First-principles data

- NaCdAs (Pbca), (010) surface: DFT (r2SCAN) surface energy γ 0.51 J m⁻²
- Li4ZnGa2(110) (Cmcm, #63): DFT (r2SCAN) surface energy γ 0.79 J m⁻²
- Ca2Tm6CP6(111) (Fm-3m, #225): DFT (r2SCAN) surface energy γ 0.91 J m⁻²
- HgGe2O5(001) (C2/c, #15): DFT (r2SCAN) surface energy γ 0.79 J m⁻²
- 4H-AlN(21-30): r2SCAN+rVV10 surface energy γ 2.83 J m⁻²
- Bi2SeS2(0001) (R-3m, #166): r2SCAN+rVV10 surface energy γ 0.14 J m⁻²
- W3B2C2 (P63/mmc), (20-23) surface: DFT (r2SCAN) surface energy γ 3.89 J m⁻²
- ordered Hf0.5Ti0.5O2(110) (I4_1/amd, #141): DFT (r2SCAN) surface energy γ 0.94 J m⁻²
- CrIrTeO6(101) (P4_2nm, #102): DFT (r2SCAN) surface energy γ 1.18 J m⁻²
- CoAsO4(130) (Cmmm, #65), nonmagnetic calculation: DFT (r2SCAN) surface energy γ 1.46 J m⁻²
- Ba2Te7O16(100) (C2, #5): DFT (r2SCAN) surface energy γ 0.30 J m⁻²
- Ca4Zn2Te3(01-13) (P-3m1, #164): r2SCAN+rVV10 surface energy γ 0.53 J m⁻²
- Ga2Te (P42/ncm), (111) surface: DFT (r2SCAN) surface energy γ 0.54 J m⁻²
- Rb2AsTe2(001) (C2/m, #12): DFT (r2SCAN) surface energy γ 0.18 J m⁻²
- pyrochlore Y2Ti2O7(110) (Fd-3m, #227): DFT (r2SCAN) surface energy γ 1.30 J m⁻²
- ordered Hg0.75Cd0.25O(110) (I-42m, #121): DFT (r2SCAN) surface energy γ 0.37 J m⁻²
- beta-GaAlO3(100): DFT (r2SCAN) surface energy γ 0.84 J m⁻²
- Sr6Ge5N2(001) (Pmmn, #59): r2SCAN+rVV10 surface energy γ 0.88 J m⁻²
- InTiS2(0001) (P6_3/mmc, #194): DFT (r2SCAN) surface energy γ 0.27 J m⁻²
- Ti2InP(10-10) (P6_3/mmc, #194): DFT (r2SCAN) surface energy γ 1.16 J m⁻²
- KBaBiUO7 (Ama2), (110) surface: DFT (r2SCAN) (remark: perhaps lowered by a distortion) surface energy γ 0.71 J m⁻²
- Ba3MoN4 (P-421c), (112) surface: DFT (r2SCAN) (remark: perhaps lowered by a distortion) surface energy γ 0.58 J m⁻²
- Hf5Al3N(11-20) (P6_3/mcm, #193): DFT (r2SCAN) surface energy γ 2.14 J m⁻²
- Ge5P6(101) (C2/m, #12): DFT (r2SCAN) (remark: may be polar) surface energy γ 0.38 J m⁻²